Computed values

Pb7S3Se4 (C2/m), neutral Se-on-S antisite (site 2 of 2), 28-atom cell, from the pure elements by DFT-r2SCAN -> formation energy 0.0 eV
barium platinum gallium antimonide (Ba$_{2}$Pt$_{4}$Ga$_{3}$Sb) (#21), Ga$_\text{Ba}^{0}$ center, 30-atom cell, μ$_{i}$ = μ$_{i}$(pure element) by PET-OMAD-S (machine-learned potential) -> formation energy 2.9 eV